Simulation summary

Calculations on a Zr atom (in C6H18N3Zr; bonded to 3 N, and to 3 O of the surface) of the adsorbed product of the step Zr(NMe2)4 → Zr(NMe2)3* + NMe2* on clean monoclinic HfO2(-111) slab (surface coverage 0.76 nm⁻²) with PBEsol ΔSCF on r2SCAN+rVV10 geometries (remark: not checked against measurements; the product may have lower forms; less sure for a transition metal in a compound) yield a Zr 3d5/2 binding energy shift referenced to Zr bonded to 4 N in gas-phase tetrakis(dimethylamido)zirconium of 1.07 eV.
With HISS, we obtain for the K–C complex (K_{i}–C_{O}) in alpha-quartz O2Si (M_tot = 0 μ_B at q = +3, M_tot = 1 μ_B at q = +2) (remark: it has rearranged away from the named sites; the same atoms are lower as another defect; the pair isn't bound at some charges; an unsure charge correction; such values missed their lab check) an Eem^vert (e⁻ capture, initial q = +3) of 5.24 eV and a vertical absorption energy for exciting a valence band electron to the defect at charge +3 of 3.74 eV.